crystal, symmetry, method, remark, result, experiment
SnS2, R-3m, r2SCAN+rVV10, elastically unstable, density 3.93 g/cm³, SnS2 (P-3m1): density = 4.49 g/cm³
RbNiIO6, P312, r²SCAN, -, mean electron effective mass 4.70 electron masses, -